Simulation summary

According to DFT-HSE06, the (100) facet of monoclinic As2 P1 Pd8 [C2/m, No. 12] (13.5 Å film) has a calculated energy band gap of 0.00 eV. At the vdW-DF-cx level, Hf2RuAl3 [P63/mmc] shows a calculated energy band gap of 0.00 eV.